Compound & Symmetry & Case & Functional & Remark & Result \\
\hline
CsK4LiBi2 & P3m1 & - & optPBE-vdW & - & density of states N(E) averaged over approximately EF ± 0.2 eV 0.416 states/eV per atom \\
rhombohedral PbGe8C & R3m & - & DFT-LDA & doubtful: the k-mesh, or the interpolation on it, may be too coarse & density of states N(E) averaged over approximately EF ± 0.2 eV 0.110 states/eV per atom \\
EuLi4P3 & P4/mmm & - & r2SCAN meta-GGA & - & density of states N(E) averaged over approximately EF ± 0.2 eV 0.364 states/eV per atom; spin polarization near the Fermi level 22.10 %; VRH shear modulus G 38.67 GPa; VRH Young's modulus 90.59 GPa; C11 104.3 GPa; C12 26.26 GPa \\
monoclinic La4AgAuSi4 & Cm & - & r2SCAN meta-GGA & - & density of states N(E) averaged over approximately EF ± 0.2 eV 0.575 states/eV per atom \\
NiPd3 & P4/nmm & - & WC & - & density of states N(E) averaged over approximately EF ± 0.2 eV 1.850 states/eV per atom; spin polarization near the Fermi level -24.76 %; highest spin moment of any atom 0.749 μB \\
TiNb4C4 & I4/m & +2% uniaxial strain along [110] & r2SCAN meta-GGA & - & density of states N(E) averaged over approximately EF ± 0.2 eV 0.462 states/eV per atom; strain energy Es 5.689 meV atom⁻¹; σ_uniaxial (tensile > 0) 7.310 GPa \\
Sr5CaCd4 & P4/mmm & -1% biaxial strain in the (001) plane & DFT-LDA & - & density of states N(E) averaged over approximately EF ± 0.2 eV 0.772 states/eV per atom \\
tetragonal Hf5As4 & I4/m & - & HSE06 hybrid DFT & - & density of states N(E) averaged over approximately EF ± 0.2 eV 0.417 states/eV per atom \\
rhombohedral Ni2Cu4Al & R3m & (0001) biaxial strain, ε = -1.6% & HSE03 & - & density of states N(E) averaged over approximately EF ± 0.2 eV 0.301 states/eV per atom; highest spin moment of any atom 1.069 μB \\
TaRhCo4 & F-43m & - & optB88-vdW & - & density of states N(E) averaged over approximately EF ± 0.2 eV 1.669 states/eV per atom; spin polarization near the Fermi level -63.66 %; highest spin moment of any atom 1.314 μB \\
LaRu3Ni2 & P6/mmm & - & DFT (PBEsol) & - & density of states N(E) averaged over approximately EF ± 0.2 eV 1.125 states/eV per atom; VRH shear modulus G 57.42 GPa; VRH Young's modulus 157.0 GPa; C11 262.0 GPa; C12 190.0 GPa; C13 137.3 GPa \\
tetragonal Ti5Co3 & P4/mmm & under 3 GPa & r2SCAN meta-GGA & - & density of states N(E) averaged over approximately EF ± 0.2 eV 0.685 states/eV per atom; spin polarization near the Fermi level 17.44 %; highest spin moment of any atom 1.295 μB \\
hexagonal Pd2AgCu2In & P-6m2 & in the unit cell of Ni2AgCu2In & MS2 & - & density of states N(E) averaged over approximately EF ± 0.2 eV 0.337 states/eV per atom \\
tetragonal PdCuSn4 & P4/mmm & +1.5% [001] uniaxial strain, lateral dimensions fixed & DFT-LDA & - & density of states N(E) averaged over approximately EF ± 0.2 eV 0.376 states/eV per atom \\
tetragonal AgCdSeF & P4/nmm & - & DFT-LDA & - & density of states N(E) averaged over approximately EF ± 0.2 eV 0.137 states/eV per atom \\
cubic MgTaCo2 & Fm-3m & - & DFT-LDA & - & density of states N(E) averaged over approximately EF ± 0.2 eV 0.946 states/eV per atom; average vF 2.709 10⁵ m/s; highest spin moment of any atom 0.001 μB \\
tetragonal Ni3Au2Zn3 & P-4m2 & +1.5% [001] uniaxial strain, lateral dimensions fixed & DFT (PBEsol) & - & density of states N(E) averaged over approximately EF ± 0.2 eV 0.416 states/eV per atom; strain energy Es 1.727 meV atom⁻¹; σ_uniaxial (tensile > 0) 3.017 GPa \\
rhombohedral P & - & (0001) biaxial strain, ε = -3% & r²SCAN+rVV10 & - & density of states N(E) averaged over approximately EF ± 0.2 eV 0.176 states/eV per atom; average vF 7.592 10⁵ m/s; strain energy Es 20.69 meV atom⁻¹; mean in-plane stress (negative in compression) -7.141 GPa \\
hexagonal Co3Ni & P-6m2 & under 16 GPa & DFT (PBEsol) & - & density of states N(E) averaged over approximately EF ± 0.2 eV 0.930 states/eV per atom; average vF 3.092 10⁵ m/s; spin polarization near the Fermi level -65.73 %; highest spin moment of any atom 1.550 μB; μ_orb of the most magnetic element 0.060 μB \\
hexagonal InSb & P6_3/mmc & in the unit cell of InAs & DFT-LDA & - & density of states N(E) averaged over approximately EF ± 0.2 eV 0.359 states/eV per atom; average vF 10.01 10⁵ m/s \\
orthorhombic ordered Zr1.5Ti1.5TaN & Fmmm & - & rev-vdW-DF2 & - & density of states N(E) averaged over approximately EF ± 0.2 eV 0.764 states/eV per atom \\
tetragonal HfFeIr2Co2Ga2 & P-4m2 & - & mBEEF & - & density of states N(E) averaged over approximately EF ± 0.2 eV 0.390 states/eV per atom; spin polarization near the Fermi level 34.70 %; highest spin moment of any atom 3.014 μB \\
monoclinic WNb2Ge2Si4 & C2/m & - & WC & - & density of states N(E) averaged over approximately EF ± 0.2 eV 0.275 states/eV per atom \\
monoclinic Cu2Ni3Sn2 & Cm & - & HSE06 hybrid DFT & - & density of states N(E) averaged over approximately EF ± 0.2 eV 0.443 states/eV per atom \\